Task: estimate the ωB97M-V without VV10//ωB97X-D3(BJ) result for gaseous Mn(NH2)(CO)3 (name: amidotricarbonylmanganese) (remark: not checked against measurements).
Answer: α_iso (static, electronic) 12.8 Å^3

Q: What does ωB97M-V without VV10//ωB97X-D3(BJ) give for gaseous Te(NH2)(NHtBu) (name: amido(tert-butylamido)tellurium) (remark: not checked against measurements)?
A: The α_iso (static, electronic) is 16.2 Å^3.

Task: estimate the ωB97M-V without VV10//ωB97X-D3(BJ) result for gaseous V(NtBu)F3 (name: (tert-butylimido)trifluorovanadium) (remark: not checked against measurements).
Answer: α_iso (static, electronic) 13.8 Å^3

Task: estimate the ωB97M-V without VV10//ωB97X-D3(BJ) result for gaseous Ti(vinyl)(NMe2)3 (name: tris(dimethylamido)(vinyl)titanium) (remark: not checked against measurements).
Answer: α_iso (static, electronic) 25.9 Å^3